r2SCAN run on V_O–F complex near the a-Al2O3/bixbyite In2O3(001) interface, 7.3 Å inside the bixbyite In2O3 layer, measured from interface 1 (remark: one site in one model; shallow levels aren't counted) finished: stable charge across the gap of bixbyite In2O3 = 1 e